Simulation summary

| compound | system | functional | remark | ionisation energy of the positively polarised face [eV] | IE of the P⁻ face [eV] | EA (positive polar face) [eV] | electron affinity χ of the negatively poled surface [eV] | calculated band-gap energy (counting any surface states) [eV] |
|---|---|---|---|---|---|---|---|---|
| freestanding (100)-oriented Hf₀.₅Zr₀.₅O₂ thin film 6 cation layers thick, cut from the ferroelectric orthorhombic Pca2_1 phase | polarization along c, alternating Hf/Zr cation planes, biaxially strained by +3%, bare surfaces | one-shot HSE06 on r²SCAN+rVV10 orbitals and geometries | not checked against measurements; it may have no barrier to the lower form; only metastable; the k-mesh can miss a band edge | 8.21 | 7.73 | 3.45 | 2.97 | 4.76 |